First-principles data

We ran hybrid DFT (HSE06) on the (101) surface of CaV2Ga4 in I4/mmm (12.1 Å film) and found that its DOS near E_F (about ±0.2 eV) is 0.415 states/eV per atom.

When a CsCl-type ZnSc(110) slab (film 11.7 angstroms in thickness) is calculated with OFR2, the DOS near E_F (about ±0.2 eV) is 0.971 states/eV per atom.

When a (11-20)-oriented surface of titanium gallium aluminum nitride (Ti4GaAlN2) in P-6m2, no. 187 (film 7.4 angstroms in thickness) is calculated with BEEF-vdW, the DOS near E_F (about ±0.2 eV) is 0.651 states/eV per atom.

When a (100)-oriented surface of cobalt palladium silicide (CoPdSi) in P4/nmm, no. 129 (film 3.5 angstroms in thickness) is calculated with DFT (r2SCAN), the DOS near E_F (about ±0.2 eV) is 0.571 states/eV per atom, the degree of spin polarisation around E_F is -24.41 % and the maximum local spin moment is 1.598 μ_B.

We ran r²SCAN+SOC on intermetallic Sr3Mg2 in P4/mmm, no. 123 and found that its DOS near E_F (about ±0.2 eV) is 0.982 states/eV per atom.

We ran hybrid DFT (HSE06) on Au6GeBi2 in P-3m1, no. 164 and found that its DOS near E_F (about ±0.2 eV) is 0.283 states/eV per atom.

We ran DFT (r2SCAN) on a (11-20)-oriented surface of barium lanthanum palladium antimonide (BaLaPd2Sb2) in P-3m1, no. 164 (film 4.6 angstroms in thickness) and found that its DOS near E_F (about ±0.2 eV) is 1.234 states/eV per atom.

We ran HSEsol on the (110) surface of ZrTi2Nb2N5 in I4mm (4.4 Å film) and found that its DOS near E_F (about ±0.2 eV) is 0.288 states/eV per atom.

When a (100)-oriented surface of titanium rhodium silicide (TiRh2Si) in I4/mmm, no. 139 (film 3.9 angstroms in thickness) is calculated with DFT (PBEsol), the DOS near E_F (about ±0.2 eV) is 0.951 states/eV per atom.

We ran BEEF-vdW on a (001)-oriented surface of yttrium germanide (Y2Ge3) in Immm, no. 71 (film 4.2 angstroms in thickness) and found that its DOS near E_F (about ±0.2 eV) is 1.107 states/eV per atom.

We ran hybrid DFT (HSE06) on an intermetallic HfZrPd4In2(11-20) slab in P-6m2, no. 187 (film 4.5 angstroms in thickness) and found that its DOS near E_F (about ±0.2 eV) is 0.565 states/eV per atom.

When an intermetallic Ti5Ru6Al(001) slab in Immm, no. 71 (film 6.4 angstroms in thickness) is calculated with HSE12s, the DOS near E_F (about ±0.2 eV) is 0.461 states/eV per atom.